Rh2O3(II)-type Ga2O3, (1 0 0) face, 11.0 Å film by r²SCAN+D3(BJ) → ionization potential (IP) 6.79 eV
MgHgSe2 (space group Cm), (010) surface, 6.4 Å film by r²SCAN → ionization potential (IP) 5.93 eV
In8Te2Se3S3, sheet by HSEsol (remark: doubtful) → ionization potential (IP) 6.02 eV
Fr2TaOCl5 (space group I4mm), (1 0 0) face, 7.1 Å film by GGA-PBEsol → ionization potential (IP) 6.69 eV
ZrS2Br2 (space group P-1), two-dimensional crystal, 2 layers by r²SCAN+D3(BJ)-ATM → ionization potential (IP) 6.34 eV
ordered In0.8Al0.2Sb (space group I-4m2), (1 0 0) face, 9.1 Å film by r²SCAN → ionization potential (IP) 4.83 eV
CdZn2O3 (space group I4/mmm), (1 1 0) face, 4.5 Å film by r²SCAN → ionization potential (IP) 5.12 eV
AgCuAl2Se4 (space group I-42m), (1 0 0) face, 11.2 Å film by MS0 → ionization potential (IP) 5.69 eV
ScAgTe2 (space group P-42_1m), (0 0 1) face, 13.7 Å film by BEEF-vdW → ionization potential (IP) 5.32 eV
InAl2PSb2 (space group P3m1), (11-20) face, 6.4 Å film by HSE → ionization potential (IP) 5.39 eV
ZnInAsTe (space group R3m), (11-20) face, 10.7 Å film by HSEsol+SOC → ionization potential (IP) 5.38 eV
Sc3BiS6 (space group P21/m), (010) surface, 5.6 Å film by r²SCAN → ionization potential (IP) 6.46 eV
SnSi6C (space group Cm), (0 1 0) face, 7.3 Å film by rev-vdW-DF2 → ionization potential (IP) 4.72 eV
ordered Mg0.25Cd0.75S0.25Te0.75 (space group P3m1), (11-20) face, 11.1 Å film by N12-SX → ionization potential (IP) 5.61 eV
LiO (space group Pnma), (0 1 0) face, 9.8 Å film by HSE → ionization potential (IP) 6.21 eV
ULa2O6 (space group P-3m1), (11-20) face, 7.8 Å film by GGA-PBEsol → ionization potential (IP) 4.81 eV